Computed values

P42/nmc Hf$_{0.5}$Zr$_{0.5}$O$_{2}$ containing 3.12 cation% Sr, compensating O vacancies on 1.56% and further uncompensated O vacancies on 1.56% of the O sites, relaxed lattice parameters and positions (zero stress), one Zr$_{16}$Hf$_{15}$SrO$_{62}$ SQS, no configurational averaging by r2SCAN+rVV10 (remark: the tetragonal cell is distorted, and is tetragonal only on average) -> effective CN of Sr 7.7, mean interatomic distance from Sr to its bonded neighbors 2.520 Å, effective CN of Hf 6.6, mean interatomic distance from Hf to its bonded neighbors 2.131 Å, effective CN of Zr 6.6, mean interatomic distance from Zr to its bonded neighbors 2.153 Å
a-InGaZnO$_{4}$ (cooling rate 3 K/ps), Ga atom (with a share of the trapped electrons; neighbours O at 1.85, 1.90 and 1.90 Å; nearest metal Zn at 2.71 Å; 1.59 Å from the defect) at an O vacancy (charge 0; the missing O was bonded to 1 In, 1 Ga and 1 Zn; nearest metals Ga at 1.6 Å, Zn at 1.6 Å, In at 1.9 Å, Ga at 3.5 Å and Ga at 3.6 Å) by LAK ΔSCF on r2SCAN geometries (remark: not checked against measurements; a learned potential made the glass) -> gallium 2p core-level binding energy minus its mean value in the film without defects -0.14 eV
bilayer of GaSe-type Ga2SeTe (Se-Ga-Ga-Te from the bottom) on SnSe2 sliding from AbC AbbA to AbC BccB stacking, anion positions in capital letters, lowest plane first, strained to remove the lattice mismatch by r2SCAN+rVV10 (remark: not checked against measurements; the shear stress is rough) -> peak interlayer shear stress (out of AbC AbbA stacking) 344 MPa
α-cristobalite SiO2(101) with 4.9 NH2 per nm², etch step (*O)3Si(NH2) + HF(g) + H2O(g) → (*O)2SiF(NH2) + *OH + H2O(g) (HF breaking the Si-O back bond, with H2O as the proton's relay), 1.63 nm² cell by r2SCAN+rVV10 (remark: the surface is metastable, as it has a lower form) -> HOMO level of the slab before the etch step (E$_{vac}$ = 0) -5.93 eV, slab conduction band minimum (CBM) including surface states, relative to vacuum, before reaction -0.50 eV, slab HOMO energy vs. vacuum after reaction, with any gas-phase product removed -6.11 eV, lowest unoccupied orbital energy ε$_{LUMO}$ of the slab relative to E$_{vac}$ (post-step, any volatile product removed) -0.77 eV